Simulation summary

Formula	Space group	System	Method	Remark	Result
monoclinic ZrO2	-	vacancy–niobium defect pair (Vac_O–Nb_Zr), charge -1, spin 1, on the O site with 4 Zr at a mean 2.21 Å, about C1 symmetry, nucleus: O with 3 Zr at 2.14 to 2.23 Å and 1 Nb at 2.25 Å, 2.25 Å from the atom with the most spin	r2SCAN on HSE06 geometries	-	¹⁷O NQCC -1.15 MHz; Voronoi spin population of the atom 0.061 electrons
amorphous In-Ga-Zn oxide (In:Ga:Zn = 3:2:1)	-	Ga atom (bonded to 4 O at 1.80 to 1.90 Å), defect-free, quenched sample 7	HSE06 on r2SCAN geometries	such values missed their lab check; a learned potential made the glass	C_Q (e²qQ/h) of ⁷¹Ga 19.3 MHz
cyclo[C(CH3)(NCH3)N(CH3)Si]* ring-opening to SiN(C(CH3)(NCH3))(CH3)* over Ni(111)	-	-	harmonic transition-state theory on rev-vdW-DF2	this method missed its lab check on barriers; a bond is so stretched that an adsorbate may be little more than its pieces; the saddle has no imaginary mode on a rigid slab	log₁₀ of the forward rate constant k_f (s⁻¹) at 200 °C 12.2; log₁₀ of the forward rate constant k_f (s⁻¹) at 300 °C 12.2; log₁₀ of the forward rate constant k_f (s⁻¹) at 400 °C 12.2
interfacial Ga in the Mo(110)/N-TiN(111) coincidence interface (N-terminated TiN)	-	substituting on the most compressed Mo site, one solute atom per 0.98 nm², matched at 14:13 surface cells, rotated by 0.8°, TiN strained by 0.2% and -2.7%	DFT (r2SCAN)	not checked against measurements; an idealized interface, with no sites tried inside the TiN	segregation energy ΔE_seg from a bulk Mo substitutional site (negative if bound) 1.25 eV
clean Mo(110)	-	band of the C-H stretch of CH bonded to two C and Mo (2 modes per cell) at the reacting site after the step C5H5* → C5H4* + H* (earlier: Cp is adsorbed alone), 1.1 nm² cell	rev-vdW-DF2	such values missed their lab check in r2SCAN+rVV10; the product may have lower forms	intensity-weighted ⟨ν̃_harm⟩ 3108 cm^-1
Al7BN8	Cm	beryllium at the aluminum position (Be_Al), an ordered alloy, on the 4b site with 4 N neighbours at a mean 1.90 Å, with the pure elements as reservoirs	rev-vdW-DF2 with HSE06 band edges	not checked against measurements	midgap formation energy 1.39 eV; most stable charge state with the Fermi level at midgap -1 e
a 3-atom Mg cluster on hydroxylated monoclinic HfO2(-111), with 2.3 terminal OH and 2.3 bridging OH per nm²	-	lowest form found, unreacted with the surface	r2SCAN+rVV10	this method missed its lab check; may include a change of the surface itself	ΔE for detaching one adatom to infinite separation on the surface 0.25 eV
theta-Al2O3	-	nitrogen–hafnium defect pair (N_O–Hf_Al), charge -1, spin 1/2, on the Al site with 6 O at a mean 1.93 Å and the O site with 4 Al at a mean 1.93 Å, about Cs symmetry, nucleus: Hf with 1 N at 2.02 Å and 5 O at 2.04 to 2.29 Å, part of the defect and with the most spin	r2SCAN on HSE06 geometries	hardly checked against measurements for such a metal; the orbital term is left out, and may be large; the isotropic part lacks core polarization	Hf-177 isotropic HFCC 200 MHz; ¹⁷⁷Hf anisotropic hyperfine parameter b (A∥ = a + 2b) 7.96 MHz
SiO2 on Si(110)	-	O atom (bonded to 2 Si at 1.61 to 1.62 Å with an angle of 138°; 2.2 Å from the defect's centre; 1.8 Å into the amorphous SiO2 from the interface) at a Si dangling bond (backed by two O and one Si) with added Cl (charge 0; 1.8 Å into the amorphous SiO2 from the interface) in a stack	HSE06 ΔSCF	atoms' shifts narrowly missed their lab check; one small model of the interface	O 1s binding energy shift relative to the average inside the defect-free amorphous SiO2 -0.44 eV
rutile SnO2	P42/mnm	S on O's site, charge +1, spin 1/2, about C2v symmetry, nucleus: S with 3 Sn at 2.36 to 2.40 Å, part of the defect and with the most spin	r2SCAN on HSE06 geometries	this charge is never the stable one; the isotropic part lacks core polarization	isotropic hyperfine parameter a for ³³S 60.8 MHz; anisotropic ³³S hyperfine parameter b (A∥ = a + 2b) 70.0 MHz
zinc blende ZnO with Li on 4.17% of the cation sites and Y on 4.17% of the cation sites	-	stress-free, one quasi-random Zn44Li2Y2O48 cell	DFT (LDA)	the same calculation in HSE06 missed its lab check	calculated E_gap (counting any defect levels) 0.80 eV
isolated slab with 6 metal-atom layers built from bulk ferroelectric Pca21 Hf0.5Zr0.5O2 in the (001) orientation	-	polar axis c, Hf and Zr in alternate planes, 1×2 cell, with 2 × (OH⁻ added on the positive face and H⁺ added on the negative face), doped with 2 Nd for Hf and 1 O vacancy per 53 Å² cell, dopants in the outermost cation layer at the polarization's negative face	PBEsol on r2SCAN+rVV10 geometries	the same calculation in r2SCAN+rVV10 missed its lab check; the doped film is only metastable with the dopants in the middle; includes a rearrangement of a face with the dopants in the middle	segregation energy from the film center, negative if favorable -0.479 eV per Nd
product adduct in the gas-phase ligand-exchange reaction of Ir(CH3)3F3 with Al(CH3)3 to give Ir(CH3)4F2 and Al(CH3)2F	-	doublet	r2SCAN-D4//ωB97X-D3(BJ)	not checked against measurements; strong spin-orbit coupling is left out	enthalpy minus the summed enthalpies of the isolated reactants, all at 298 K -296.7 kJ mol⁻¹
the aqueous cleavage of the Si-O bond of Si(OH)3-OB(OH)3⁻ (a cluster model of borosilicate glass) by H2PO4⁻	-	3 further explicit waters, etchant at 1 mol/L, associative path	ωB97M-V/C-PCM//B3LYP-D4	this method missed its lab check; continuum solvation is poor at so high a charge	ΔG(separated reactants → reactant complex) at 25 °C -15.6 kJ mol⁻¹; G_rel of the Si–O bond-forming, H-transfer transition state TS1 (25 °C, zero at separated reactants) 43.7 kJ mol⁻¹; Gibbs energy of the addition intermediate at 25 °C measured from the isolated reactants 22.7 kJ mol⁻¹; G(TS2) − G(separated reactants) for the Si–O bond-breaking step at 25 °C 21.5 kJ mol⁻¹; ΔG of the product complex vs. separated reactants (25 °C) -1.0 kJ mol⁻¹
sphalerite-type AlN with Mg and V occupying 8.33% and 4.17% of the cation sublattice, respectively	-	stress-free, one quasi-random Al42Mg4V2N48 cell	DFT (r2SCAN)	not checked against measurements	relative energy with respect to the wurtzite phase 91.5 meV per formula unit
hydroxylated anatase TiO2(001), with 4.7 terminal OH per nm²	-	C atom (bonded to 2 H and 2 C; one of 4 alike) of intact adsorbed HexSH, coverage 0.78 per nm²	r2SCAN+rVV10	the real surface's full reconstruction is left out	internuclear distance of the carbon-hydrogen bond 1.10 angstrom; bond distance R(C–C) 1.52 angstrom; perpendicular height above the outermost heavy atom of the adsorbate-free substrate 2.2 angstrom